At the optB86b-vdW on r2SCAN geometries level, Ag incorporated on the N sublattice in Nb₂N (P3̄1m) (lowest of the nonequivalent sites, elemental-reference or zero-vacancy-energy bounds for the rich limits, equilibrium with other compounds disregarded) (remark: not checked against measurements) shows a solution energy of Ag under Nb-rich conditions, relative to bulk Ag of 5.79 eV and a solution energy of Ag under N-rich conditions, relative to bulk Ag of 8.94 eV. According to HSE06 + one-dimensional multiphonon theory, oxygen at an interstitial site (Oᵢ) in wurtzite GaN (No. 186) (μ_tot(q = -1) = 1 μB, μ_tot(q = -2) = 0 μB, q = -1 in a metastable atomic configuration) (remark: one charge is never the lowest (negative U); the carrier changes its orbital on the way; depends on where the coupling is taken; such values missed their lab check badly, and real capture can be far faster) has a direct MPE electron capture cross section at 300 K (initial charge -1) of 1.3e-18 cm², a direct MPE electron capture cross section at 150 K (initial charge -1) of 3.7e-19 cm², a direct MPE electron capture cross section at 450 K (initial charge -1) of 2.2e-18 cm², an electron capture coefficient C_n at 300 K by direct multiphonon capture, initial charge state -1 of 3.4e-11 cm³/s and an E_a of the electron capture cross section around 300 K, defect initially in charge state -1 of 0.04 eV. According to r²SCAN, amorphous W₃₆Si₁₄N₅₀ with one added Cu atom (relaxation started from the biggest holes in the network, averaged over sites) (remark: not checked against measurements; a learned potential made the glass; the glass settled further at some sites) has a dissolution energy relative to bulk Cu of 0.49 eV. According to r²SCAN, a Zn atom (neighbours O at 1.85, 1.92, 2.11 and 2.16 Å; nearest metal Ga at 2.82 Å; 2.77 Å from the defect) at an O vacancy (charge +1; the missing O was bonded to 1 Ga and 3 Zn; nearest metals Ga at 1.6 Å, Zn at 2.0 Å, Zn at 2.7 Å, Zn at 2.8 Å and Ga at 3.6 Å) in am-InGaZnO₄ (remark: a learned potential made the glass; this form is never the stable one in HSE06) has a local s spin magnetization inside the PAW sphere of -0.001 electrons, an atomic p spin population (PAW sphere) of 0.000 electrons and a d contribution to the atomic spin moment inside the PAW sphere of 0.003 electrons. At the DD-r2SCAN level, the nitrogen–titanium complex (N_O–Ti_Hf) in monoclinic HfO₂ (most stable geometry for each charge state) (remark: not checked against measurements) shows a lowest diagonal component of the elastic dipole tensor in its principal axes, for charge state +3 and a Fermi level at the valence band edge (positive if it swells the crystal) of -8.7 eV, a second-largest principal value of the elastic dipole tensor P_ij at q = +3 with the Fermi level at the valence band edge (positive sign for expansion) of 1.9 eV and a maximum principal elastic dipole, charge +3, E_F − E_VBM = 0 (positive for expansion) of 6.8 eV. At the r2SCAN-D4//PBE0-D3(BJ) level, the gas-phase reaction HfCl3(dmp) → HfCl3 + dmp (dmp: 3-dimethylaminopropyl) (remark: not checked against measurements) shows a BDE at 298 K of 367.5 kJ mol⁻¹. At the r2SCAN-D4//ωB97X-D3(BJ) level, the gas-phase protolysis RhCl3 + HI → RhCl2I + HCl (remark: the same calculation in ωB97M-V missed its lab check on transition metals' reaction enthalpies; a ground state's spin is unsure) shows a H(products) − H(reactants) at 298 K of -78.6 kJ mol⁻¹. At the r²SCAN level, GaAs (F-43m) with Si on 3.12% of the As sites (6.9×10²⁰ cm⁻³) (periodic array of neutral dopants, at the undoped r2SCAN lattice, no spin-orbit coupling) (remark: not checked against measurements) shows a folding-corrected band slope dE/dk at the Fermi surface relative to the undoped band's of 1, an unfolded-band spectral weight at k_F of 92 %, a Si-projected weight of the band at E_F of 4.2 % and a replaced-atom character of the undoped band at the Fermi surface of 2.3 %. At the r2SCAN+rVV10 level, benzaldehyde adsorbed on amorphous SiO2 with 2.1 OSiMe3 and 2.1 OH per nm² (molecular adsorbate, areal density 0.69 nm⁻²) (remark: one small patch, and a learned potential made the glass; the surface is metastable, as it has a lower form; at best metastable, as a reacted form is lower in r2SCAN+rVV10) shows an adsorbate charge state from Bader charge analysis (net charge, electron gain negative) of 0.03 e and a change in vacuum level on adsorption of -0.41 eV. At the harmonic transition-state theory on optB88-vdW//rev-vdW-DF2 level, the bond scission of adsorbed NCCN that gives CCN* and N* on ruthenium (101̄5) (remark: the same calculation in rev-vdW-DF2 missed its lab check on barriers) shows a log10(k_1/s⁻¹), forward step, T = 200 °C of 3.8, a log10(k_1/s⁻¹), forward step, T = 300 °C of 5.5, a log10(k_1/s⁻¹), forward step, T = 400 °C of 6.7 and a 300 °C reverse rate constant per site at unit coverages, log10(k/s⁻¹) of -5.9. According to r²SCAN, indium at the coincidence-lattice interface of copper (111) with the titanium-terminated (111) face of TiN (most stable interstitial site, solute density one per 0.66 nm², cells matched 4:3 at the surfaces, in-plane twist 30°, TiN strains -2.4% and -2.4%) (remark: not checked against measurements; an idealized interface, with no sites tried inside the TiN) has a solute segregation energy, referenced to a substitutional site in bulk Cu (negative values favour segregation) of 1.15 eV. At the r²SCAN level, a Ga atom (bonded to 4 O; 2.83 Å from the defect) at an O vacancy holding one H (charge +1; as H on metal; the missing O was bonded to 1 In, 1 Ga and 1 Zn; nearest metals Ga at 1.8 Å, In at 2.1 Å, Zn at 2.5 Å, Ga at 2.8 Å and Zn at 3.4 Å) in amorphous InGaZnO_x (In/Ga/Zn molar ratio 1/2/1) (remark: such values missed their lab check; a learned potential made the glass) shows a ⁷¹Ga C_Q of 20.7 MHz and a quadrupole asymmetry parameter η of 0.37. At the PBEsol on rescaled r2SCAN geometries level, a free-standing 1.05 nm thick (110) film of RuAl (Pm-3m) (5 atomic layers) (remark: functionals differ widely on its moments) shows a density of states at the Fermi level of 0.960 states/(eV atom). At the PBE0-D3(BJ)//ωB97X-D3(BJ) level, SiH₂(CO) → SiH(CO) + H (gas phase) (remark: not checked against measurements) shows a dissociation energy at 0 K of 2.83 eV. According to DD-PBE0, interstitial hydrogen in amorphous indium gallium zinc oxide (In:Ga:Zn = 2:1:3) (E_F at CBM, ½H₂ as reference state, 162-atom structure no. 1) (remark: a learned potential made the glass; not checked against measurements) has a formation energy of the most favorable site in the +1 charge state of -1.06 eV and a formation energy of the charge -1 defect at its most stable site, with only hydrides counted in the -1 state of 0.39 eV. At the ωB97M-V//r2SCAN+rVV10 level, GaEt3 adsorbed on hydroxylated wurtzite ZnO(0001), with 5.6 bridging OH per nm² (coverage 0.92 per nm², reacted: split into GaC4H10 (on O) and C2H5 (on Zn), 1 Ga-C bond opened) (remark: not checked against measurements; the slab has an unscreened polarization field; other products may be lower) shows an adsorption energy with surface reaction, referenced to the gas-phase molecule (exothermic negative) of -2.26 eV.